LDA predicts that ordered Sc0.5Al0.5N (I41/amd, no. 141) has a ΔEf of -1.92 eV/atom.
r2SCAN predicts that Cd4SnSe4Te (R3m, no. 160) (remark: doubtful: it includes the strain energy of another functional's geometry) has a ΔEf of -0.55 eV/atom.
LDA gives Ga2Cd3SnO8 (Cm) a ΔEf of -1.63 eV/atom.
PBEsol gives a nanosheet of SnSeTe a ΔEf of 0.02 eV/atom.
r2SCAN gives Sr2ZrHfO6 (P4/mmm, no. 123) (remark: doubtful: it includes the strain energy of another functional's geometry) a ΔEf of -3.58 eV/atom.
PBE gives MgAg2Cd (Fm-3m) a ΔEf of -0.17 eV/atom.
PBE gives YOBiS2 (P4/nmm, no. 129) (remark: doubtful: it includes the strain energy of another functional's geometry) a ΔEf of -1.69 eV/atom.
PBEsol gives Sc5AlN6 (C2/m, no. 12) a ΔEf of -1.92 eV/atom.
PBE predicts that RbLiCu2Te2 (P-3m1) has a ΔEf of -0.56 eV/atom.
PBEsol predicts that Li2Nb2O3S3 (R3, no. 146) has a ΔEf of -1.68 eV/atom.
PBEsol predicts that Ta2Nb5P7 (C2/m, no. 12) has a ΔEf of -0.68 eV/atom.
r2SCAN predicts that Ti2Sn3O10 (P42/mnm, no. 136) has a ΔEf of -2.43 eV/atom.
PET-OMAD-S (machine-learned potential) predicts that HfNb3N4 (P-6m2, no. 187) has a ΔEf of -1.47 eV/atom.
PBE+D3(BJ) predicts that AlB7N8 (Cm, no. 8) has a ΔEf of -1.13 eV/atom.
r2SCAN predicts that ordered Sc0.5Ga0.5N (R-3m, no. 166) (remark: doubtful: it includes the strain energy of another functional's geometry) has a ΔEf of -1.18 eV/atom.
r2SCAN gives Ta2WGe6 (C222, no. 21) (remark: doubtful: it includes the strain energy of another functional's geometry) a ΔEf of -0.07 eV/atom.